Simulation summary

## HfTaAlC [P-6m2]
r²SCAN results
calculated VBM–CBM gap: 0.00 eV

## cubic magnesium nitride
HSE06 results
calculated VBM–CBM gap: 2.75 eV
measured: band gap 2.8 eV (anti-bixbyite)

## LiLa16Cu15Sb32 [I-42m]
r2SCAN+rVV10 results
calculated VBM–CBM gap: 0.00 eV

## Tm2O2S (thulium oxysulfide) [P-3m1]
HSE06 results
remark: 4f levels left out
calculated VBM–CBM gap: 4.18 eV